gas-phase dissociation PhEt → C8H9 (SMILES C[CH]c1ccccc1) + H, parent molecule: ethylbenzene | r2SCAN-D4//ωB97X-D3(BJ) (remark: not checked against measurements) | bond dissociation energy at 0 K: 3.43 eV